DFT results

| crystal | symmetry | case | functional | shortest Mg–F bond length at peak stress among bonds present in the unstrained crystal [angstrom] | maximum Mg–F bond length at peak stress (bonds as defined in the unstrained crystal) [angstrom] |
|---|---|---|---|---|---|
| MgF2 | P42/mnm | rutile-type structure, in shear on (010) along [001], other stresses relaxed | DFT-r2SCAN | 1.89 | 2.12 |